First-principles data

Within r²SCAN, Ga2RhNiCo2Mn2 (space group P-4m2) is found to have a magnetisation of 1.12 T and a spin polarisation at Fermi level of 40 %.
C10H8CuN2O6PV (space group P-1) was studied in HSE, where its sizes of the largest moments within atomic spheres (Cu) equals 0.75 μB.